First-principles data

crystal, symmetry, method, remark, energy of mixing from Sc and La in the P63/mmc structure [meV/atom]
LaSc7, "P-6m2, No. 187", PET-OMat-S (machine-learned potential), doubtful: the cell and its end members may not have kept one structure, 39.65